crystal	theory	interfacial work of separation [J/m²]	minimum interfacial distance [Å]	dipole-induced potential shift at the interface [eV]
BaCl2 (100)/BaSnO3 (100) stack	r²SCAN+rVV10	0.819	2.55	1.70